Within r2SCAN, phosphorus trapped by the aluminum vacancy in platinum dialuminide (PtAl2) (Fm-3m, no. 225) (remark: not checked against measurements; the lowest interstitial has a host atom off its site, which may take a high barrier to reach; in the undisturbed crystal it would dissolve less, bind to vacancies much more strongly and perhaps move faster) is found to have a log₁₀ cv for 50% P trapping at 100 °C (cv in vacancies per host atom) of -21.0, a log₁₀ cv for 50% P trapping at 400 °C (cv in vacancies per host atom) of -11.5 and a log₁₀ cv for 50% P trapping at 800 °C (cv in vacancies per host atom) of -7.0.